Calculated properties

| formula | symmetry | case | method | average nearest-neighbor distance [angstrom] | film thickness measured between the outermost atomic centers [angstrom] | shortest nearest-neighbor distance [angstrom] |
|---|---|---|---|---|---|---|
| tetragonal AlGaFe | I4mm | (110) facet, 10.7 Å thick | r²SCAN | 2.489 | 9.468 | 2.457 |
| FeCoPt2 | I4/mmm | (100) surface, 3.8 Å film | PBEsol | 2.473 | 1.861 | 2.440 |
| rhombohedral Cu6NiCo | R3m | (11-20) facet, 5.0 Å thick | PBEsol | 2.405 | 3.621 | 2.303 |
| HfZrCuSi4 | Cmcm | (001) surface, 7.3 Å film | r²SCAN | 2.468 | 5.753 | 2.240 |
| Ti3CuGa3 | C2/m | (001) surface, 13.4 Å film | r²SCAN | 2.535 | 11.86 | 2.381 |
| Cu8In | I4/mmm | (100) surface, 3.9 Å film | r²SCAN | 2.445 | 2.432 | 2.370 |
| LaRhAsF | P4/nmm | (101) surface, 3.6 Å film | r²SCAN | 2.378 | 3.577 | 2.353 |
| monoclinic ZnMg2N2 | C2/m | (100) facet, 18.5 Å thick | r²SCAN | 1.947 | 17.71 | 1.795 |